Calculated properties

Q: What does PBEsol+D3 give for sphalerite (ZnS) ((001) in-plane biaxial strain of +2%)?
A: The energy relative to the unstrained cell is 4.061 meV/atom and the mean in-plane stress, positive in tension is 1.735 GPa.

Q: What does LDA give for Ga1 In1 N2 (R3m, #160) (uniaxial strain ε = +1.2% along [0001])?
A: The energy relative to the unstrained cell is 1.716 meV/atom and the uniaxial stress, positive in tension is 3.440 GPa.

Q: What does PET-OMat-S (machine-learned potential) give for tetragonal rutile SnO2 ((001) in-plane biaxial strain of +4.5%)?
A: The energy relative to the unstrained cell is 36.96 meV/atom and the mean in-plane stress, positive in tension is 9.588 GPa.

Q: What does MACE-MPA-0 (machine-learned potential) give for rock-salt BaTe (Fm-3m, #225) (under biaxial strain of +2% in the (001) plane, other dimensions fixed)?
A: The energy relative to the unstrained cell is 8.596 meV/atom and the mean in-plane stress, positive in tension is 1.471 GPa.

Task: estimate the CHGNet 0.3.0 (machine-learned potential) result for delafossite AgInO2 ((0001) in-plane biaxial strain of -0.5%).
Answer: energy relative to the unstrained cell 0.333 meV/atom and mean in-plane stress, positive in tension -0.667 GPa

Q: What does SCAN give for zinc-blende BeSe (F-43m, #216) (uniaxial strain ε = -2.4% along [110])?
A: The energy relative to the unstrained cell is 4.731 meV/atom and the uniaxial stress, positive in tension is -3.697 GPa.

Task: estimate the PBE+D3(BJ) result for B2 N1 P1 (Cm, #8) (uniaxially strained by +1.5% along [010], zero transverse strain).
Answer: energy relative to the unstrained cell 3.591 meV/atom and uniaxial stress, positive in tension 8.235 GPa

Q: What does PET-OMat-S (machine-learned potential) give for C2 Pt1 Rb2 (P-3m1, #164) (under biaxial strain of +3% in the (0001) plane, other dimensions fixed)?
A: The energy relative to the unstrained cell is 7.844 meV/atom and the mean in-plane stress, positive in tension is 1.440 GPa.

Q: What does LDA give for As1 B2 N1 (P-4m2, #115) ((001) in-plane biaxial strain of +2%)?
A: The energy relative to the unstrained cell is 10.30 meV/atom and the mean in-plane stress, positive in tension is 8.576 GPa.

Task: estimate the LDA result for F6 Na1 Sb1 (Fm-3m, #225) (uniaxially strained by +3% along [111], zero transverse strain).
Answer: energy relative to the unstrained cell 1.830 meV/atom and uniaxial stress, positive in tension 0.915 GPa

Q: What does PET-OMat-S (machine-learned potential) give for α-Sn (uniaxial strain ε = +1% along [111])?
A: The energy relative to the unstrained cell is 0.624 meV/atom and the uniaxial stress, positive in tension is 0.536 GPa.

Task: estimate the PET-MAD-S 1.6 (machine-learned potential) result for rock-salt HfC (applied [001]–[110] shear of +1.5%).
Answer: energy relative to the unstrained cell 1.346 meV/atom and shear stress 2.337 GPa

Task: estimate the EAM (force field) result for alpha-Zr (P63/mmc) (-1% biaxial strain in the (0001) plane).
Answer: energy relative to the unstrained cell 2.164 meV/atom and mean in-plane stress, positive in tension -1.474 GPa

Task: estimate the PBEsol result for normal spinel MgAl2O4 (uniaxial strain ε = -2% along [001]).
Answer: energy relative to the unstrained cell 1.879 meV/atom and uniaxial stress, positive in tension -2.954 GPa

Task: estimate the PBEsol result for alpha-LiAlO2 (uniaxially strained by -4.5% along [0001], zero transverse strain).
Answer: energy relative to the unstrained cell 14.05 meV/atom and uniaxial stress, positive in tension -12.70 GPa

Q: What does MACE-MPA-0 (machine-learned potential) give for δ-TiH2 ((001) in-plane biaxial strain of -3%)?
A: The energy relative to the unstrained cell is 8.214 meV/atom and the mean in-plane stress, positive in tension is -6.356 GPa.

Task: estimate the MACE-MPA-0 (machine-learned potential) result for Li3Sb (Fm-3m) (+1.6% uniaxial strain along [110], other dimensions held).
Answer: energy relative to the unstrained cell 1.185 meV/atom and uniaxial stress, positive in tension 1.325 GPa

Q: What does PBE give for Mg1 Te2 Zn1 (P-4m2, #115) (under biaxial strain of -4.5% in the (001) plane, other dimensions fixed)?
A: The energy relative to the unstrained cell is 38.11 meV/atom and the mean in-plane stress, positive in tension is -4.586 GPa.

Task: estimate the SevenNet-l3i5 (machine-learned potential) result for beta-CoAl (uniaxially strained by +2% along [001], zero transverse strain).
Answer: energy relative to the unstrained cell 3.620 meV/atom and uniaxial stress, positive in tension 4.893 GPa

Q: What does LDA give for tetragonal PtS (uniaxial strain ε = +1.5% along [001])?
A: The energy relative to the unstrained cell is 2.409 meV/atom and the uniaxial stress, positive in tension is 2.887 GPa.

Q: What does PW91 give for zinc-blende GaSb (F-43m) (+1% uniaxial strain along [001])?
A: The energy relative to the unstrained cell is 0.412 meV/atom and the uniaxial stress, positive in tension is 0.539 GPa.

Task: estimate the r2SCAN result for Al1 N2 Sc1 (P4/nmm, #129) ((001) in-plane biaxial strain of +2.4%).
Answer: energy relative to the unstrained cell 13.35 meV/atom and mean in-plane stress, positive in tension 8.656 GPa

Q: What does rigid-ion Morse (force field) give for B3 ZnO (uniaxial strain ε = +1.2% along [110])?
A: The energy relative to the unstrained cell is 0.507 meV/atom and the uniaxial stress, positive in tension is 1.130 GPa.

Q: What does LDA give for fluorite-type PtGa2 (under biaxial strain of +2% in the (110) plane, other dimensions fixed) (remark: doubtful)?
A: The energy relative to the unstrained cell is 11.88 meV/atom.

Task: estimate the PBE+D3 result for face-centered tetragonal In (uniaxially strained by +2.4% along [100], zero transverse strain) (remark: doubtful).
Answer: energy relative to the unstrained cell 1.731 meV/atom

Q: What does PET-MAD-S 1.6+D3(BJ) (machine-learned potential) give for Ca3 Cl3 P1 (Pm-3m, #221) ((001) in-plane biaxial strain of +1.5%)?
A: The energy relative to the unstrained cell is 3.983 meV/atom and the mean in-plane stress, positive in tension is 1.570 GPa.

Q: What does PBEsol give for Be1 Se1 Te1 Zn1 (P3m1, #156) ((0001) in-plane biaxial strain of -0.75%)?
A: The energy relative to the unstrained cell is 1.183 meV/atom and the mean in-plane stress, positive in tension is -1.065 GPa.

Task: estimate the PET-MAD-S 1.6 (machine-learned potential) result for antifluorite Li2Te (Fm-3m, #225) (uniaxial strain ε = +1.2% along [111]).
Answer: energy relative to the unstrained cell 0.573 meV/atom and uniaxial stress, positive in tension 0.625 GPa

Task: estimate the r2SCAN result for galena (PbS) (Fm-3m, #225) (under biaxial strain of +3% in the (001) plane, other dimensions fixed).
Answer: energy relative to the unstrained cell 20.53 meV/atom and mean in-plane stress, positive in tension 3.834 GPa

Task: estimate the r2SCAN+D4 result for 2H-SiC (P63mc) (+0.8% biaxial strain in the (11-20) plane).
Answer: energy relative to the unstrained cell 2.203 meV/atom and mean in-plane stress, positive in tension 4.601 GPa

Q: What does vdW-DF give for Al (Fm-3m) (-2% uniaxial strain along [001]) (remark: doubtful)?
A: The energy relative to the unstrained cell is 2.436 meV/atom.

Task: estimate the PET-OMat-S (machine-learned potential) result for rhombohedral perovskite LaAlO3 (under biaxial strain of +1% in the (0001) plane, other dimensions fixed).
Answer: energy relative to the unstrained cell 3.070 meV/atom and mean in-plane stress, positive in tension 4.319 GPa